Calculated properties

methylated amorphous SiO2 as a model for SiOCH, with 2.8 Si–CH3 nm⁻² and 1.4 OH nm⁻², trimethoxy(propyl)silane adsorbed, cell footprint 1.45 nm², gas pressure set to 10 Pa by transition-state theory on r2SCAN+rVV10 (remark: not checked against measurements; one patch of a glass that a learned potential made; the slab may have a lower form) → log10 of the equilibrium fractional coverage by the intact molecule at 250 °C, ignoring reactions -6.8